Computed values

clean β-Si3N4(0001) surface, surface N atom (bonded to 3 Si; 1.7 Å below the surface's top heavy atom; N-Si 1.73 Å; one of 3 alike) by HSE06 ΔSCF on r2SCAN+rVV10 geometries (remark: its lab check passed, but had no case like this; the surface is metastable, as it has a lower form) => N 1s core-electron binding energy (CEBE) relative to vacuum after calibration to a single measured line 402.11 eV
α-cristobalite SiO2(101) with 4.9 single silanols per nm², N atom (in C9H16HfN2; bonded to 2 C and Hf; accepting an H bond from O) of the adsorbed product of the step O-Hf(C5H5)(NMe2)2* + H → O-Hf(C5H5)(NMe2)(NMeCH2)* + H2 (earlier: HfCp(NMe2)3 binds at O-H and loses NMe2 as HNMe2), coverage 0.61 per nm² by PBEsol ΔSCF on r2SCAN+rVV10 geometries (remark: its lab check passed, but had no case like this; the product may have lower forms) => N 1s core ionization energy (relative to the vacuum level of the surface with no adsorbate, calibrated using one experimental peak) 403.68 eV
HfO2(-111) (monoclinic, clean surface), N atom (bonded to N and O) of intact adsorbed N2O, 0.76 nm⁻² coverage by r2SCAN ΔSCF on r2SCAN+rVV10 geometries (remark: its lab check passed, but had no case like this; less sure, as electrons probably drifted into a level that the hole pulls down) => N 1s core ionization energy (relative to the vacuum level of the surface with no adsorbate, calibrated using one experimental peak) 411.08 eV